Mn₂Cu₂In₃ [Pnma, no. 62], (1 0 0) surface plane
functional: r²SCAN
surface energy σ: 1.0 J/m²